HSE06 gives a substitutional yttrium impurity at the aluminum site complexed with a vacant oxygen site (Y_{Al}–Va_{O}) in alpha-Al2O3 in R-3c (charge -1, spin 1/2, about C1 symmetry, nucleus: O with 4 Al at 1.83 to 1.98 Å, 3.15 Å from the atom with the most spin) a site-projected net spin of p character (PAW sphere) of 0.016 electrons.
HSE06 gives a substitutional carbon impurity at the oxygen site complexed with a substitutional nitrogen impurity at the oxygen site (C_{O}–N_{O}) in HfZrO4 in Pc (polar orthorhombic phase, Hf and Zr in alternate (001) planes, charge 0, spin 1/2, on the O site with 2 Hf and 2 Zr at a mean 2.19 Å and the O site with 2 Hf and 2 Zr at a mean 2.19 Å, about C1 symmetry, nucleus: O with 2 Zr at 2.03 to 2.18 Å and 1 Hf at 2.10 Å, 2.73 Å from the atom with the most spin) a site-projected net spin of p character (PAW sphere) of 0.017 electrons.
HSE06 predicts that a substitutional silicon impurity at the hafnium site complexed with a substitutional tin impurity at the hafnium site (Si_{Hf}–Sn_{Hf}) in monoclinic HfO2 in P2_1/c (charge +1, spin 1/2, about C1 symmetry, nucleus: O with 4 Hf at 2.14 to 2.31 Å, 2.48 Å from the atom with the most spin) has a site-projected net spin of p character (PAW sphere) of 0.038 electrons.
HSE06 predicts that a substitutional nitrogen impurity at the oxygen site complexed with a substitutional yttrium impurity at the zirconium site (N_{O}–Y_{Zr}) in monoclinic ZrO2 (charge +3, spin 1/2, on the O site with 3 Zr at a mean 2.09 Å, about C1 symmetry, nucleus: O with 1 N at 1.36 Å and 3 Zr at 2.26 to 2.41 Å, 1.36 Å from the atom with the most spin) has a site-projected net spin of p character (PAW sphere) of 0.085 electrons.